First-principles data

1. FrCsBaSrF6 (space group F-43m): r²SCAN (remark: doubtful: the cell and its end members may not have kept one structure) energy of mixing from Fr2BaSrF6 and Cs2BaSrF6 in the Fm-3m structure 0.104 meV/atom